Q: What does TM give for Ta8VCr3Fe4 in No. 123 (remark: doubtful)?
A: The net magnetic moment is 0.02 μB/atom.